First-principles data

| crystal | case | theory | remark | result |
|---|---|---|---|---|
| H-terminated Si(001)-(2×1) except at the reaction site | reaction SiHCl3(g) → SiHCl2* + Cl* (dissociative adsorption) at the two atoms of one dimer (bare Si and bare Si), periodic surface cell, 2.36 nm² | transition-state theory on r2SCAN+rVV10 | this method missed its lab check on barriers | log10 r (r in s⁻¹ per free site), from the gas phase at 1 Torr and 400 °C 1.9; log10 r (r in s⁻¹ per free site), from the gas phase at 1 Torr and 600 °C 1.8; log10 r (r in s⁻¹ per free site), from the gas phase at 1 Torr and 800 °C 1.8; log10 r (r in s⁻¹ per free site), from the gas phase at 1 Torr and 1000 °C 1.8; lg(k/s⁻¹), adsorbed state → TS, at 400 °C 10.5; lg(k/s⁻¹), adsorbed state → TS, at 600 °C 10.8 |
| α-cristobalite SiO2(101) surface with 4.9 single silanols/nm² | etch step (*O)3Si(NH2) + H2O(g) → (*O)3Si(OH) + NH3(g) (H2O replacing NH2), supercell cross-section 1.63 nm² | transition-state theory on RPBE//r2SCAN+rVV10 | r2SCAN+rVV10 missed its lab check on barriers | log₁₀ of the barrier-crossing rate (s⁻¹ per free site) from the gas phase at 25 °C and 1 Torr -15.8; log₁₀ of the barrier-crossing rate (s⁻¹ per free site) from the gas phase at 250 °C and 1 Torr -7.9; log₁₀ of the barrier-crossing rate (s⁻¹ per free site) from the gas phase at 600 °C and 1 Torr -3.5; log₁₀[k(25 °C)/s⁻¹] for reaction from the adsorbed complex -10.9; log₁₀[k(250 °C)/s⁻¹] for reaction from the adsorbed complex -0.4; log₁₀[k(600 °C)/s⁻¹] for reaction from the adsorbed complex 5.2 |
| clean 2×1-reconstructed Si(001) surface with one Ge atom at the nearest like surface site to which the reaction site is not bonded | reaction SiH3CH3(g) → SiH2CH3* + H* (dissociative adsorption) at the two atoms of one dimer (bare Si and bare Si), periodic surface cell, 2.36 nm² | transition-state theory on r2SCAN+rVV10 | this method missed its lab check on barriers | log10 r (r in s⁻¹ per free site), from the gas phase at 1 Torr and 400 °C 3.7; log10 r (r in s⁻¹ per free site), from the gas phase at 1 Torr and 600 °C 3.3; log10 r (r in s⁻¹ per free site), from the gas phase at 1 Torr and 800 °C 3.1; log10 r (r in s⁻¹ per free site), from the gas phase at 1 Torr and 1000 °C 3.0; lg(k/s⁻¹), adsorbed state → TS, at 400 °C 9.8; lg(k/s⁻¹), adsorbed state → TS, at 600 °C 10.4 |
| β-Si3N4(0001) with surface group densities of 6.0 nm⁻² for NH2 and 6.0 nm⁻² for NH | etch step (*N)2(*NH)SiH + H2O(g) → (*N)2(*NH)Si(OH) + H2(g) (H2O replacing H), supercell cross-section 1.50 nm² | transition-state theory on HSE06-D3(BJ)//r2SCAN+rVV10 with a ωB97M-V cluster correction | r2SCAN+rVV10 missed its lab check on barriers | log₁₀ of the barrier-crossing rate (s⁻¹ per free site) from the gas phase at 25 °C and 1 Torr -25.7; log₁₀ of the barrier-crossing rate (s⁻¹ per free site) from the gas phase at 250 °C and 1 Torr -13.7; log₁₀ of the barrier-crossing rate (s⁻¹ per free site) from the gas phase at 600 °C and 1 Torr -7.2; log₁₀[k(25 °C)/s⁻¹] for reaction from the adsorbed complex -23.3; log₁₀[k(250 °C)/s⁻¹] for reaction from the adsorbed complex -7.7; log₁₀[k(600 °C)/s⁻¹] for reaction from the adsorbed complex 0.6 |
| Ge(110), with one H on each top Ge atom | etch step (*Ge)(*GeH)2GeH + HF(g) → (*Ge)(*GeH)GeHF + *GeH2 (HF breaking the Ge-Ge chain bond), 1.36 nm² cell | transition-state theory on HSE06-D3(BJ)//r2SCAN+rVV10 with a ωB97M-V cluster correction | r2SCAN+rVV10 missed its lab check on barriers | log₁₀ of the barrier-crossing rate (s⁻¹ per free site) from the gas phase at 25 °C and 1 Torr -29.2; log₁₀ of the barrier-crossing rate (s⁻¹ per free site) from the gas phase at 250 °C and 1 Torr -15.2; log₁₀ of the barrier-crossing rate (s⁻¹ per free site) from the gas phase at 600 °C and 1 Torr -7.7; log₁₀[k(25 °C)/s⁻¹] for reaction from the adsorbed complex -22.0 |